argutite (GeO2), Au_Ge center, charge -1, spin 1, about D2h symmetry, nucleus: O with 2 Ge at 1.82 to 1.84 Å and 1 Au at 2.08 Å, 2.08 Å from the atom with the most spin, mean of 4 alike
functional: DFT-HSE06
N_p↑ − N_p↓ in the atom's PAW sphere: 0.129 electrons